crystal & space group & theory & result \\
\hline
TlPbF$_{3}$ & R3c & HSE06 & volume 21.0 Å^3/atom \\
KLi$_{3}$TiS$_{4}$ & P$\bar{4}$3m & G₀W₀@r2SCAN & minimum direct G0W0 band gap (r2SCAN starting point) 5.30 eV; r2SCAN-based G0W0 direct–fundamental gap difference 0.25 eV \\
InGaS2 & C2/m & r2SCAN & E$_{f}$ -0.57 eV atom⁻¹ \\
KNaSb$_{2}$S$_{4}$ & P2/c & r2SCAN+rVV10 & orientation-averaged dn/dp 76.42 10⁻³ per GPa; highest photoelastic stress coefficient 106.8 per TPa; maximum acousto-optic figure of merit M$_{2}$ for longitudinal waves 322.2 10⁻¹⁵ s³/kg; maximum Brillouin figure of merit n⁷p²/(ρv) 6895.3 10⁻⁹ m² s/kg \\